We ran r2SCAN on UPt6Ga in P4/mmm and found that its maximum on-site magnetic moment is 1.41 μ_B, its magnetic polarization J is 0.00 T, its unsigned degree of spin polarisation at EF is 0.00 % and its min(E_non-FM) − EFM is -44 meV per magnetic atom.